Computed values

| Crystal | System | Theory | Remark | Net Cu growth per cycle (300 °C) [atoms/nm²] | Net Cu growth per cycle (400 °C) [atoms/nm²] |
|---|---|---|---|---|---|
| Cu thermal ALD process [CuI]3/H2O on Cu(111) | doses: 10 Pa for 2 s then 100 Pa for 10 s, with 5 s purges | a mean-field microkinetic model on optB88-vdW//rev-vdW-DF2 (worse than guessing on published processes) | this model missed its lab check; growth may be false or begin too cold, as the functionals may put it too far downhill; unlimited, CVD-like growth from an endless supply of gas | 0.19 | 3.8 |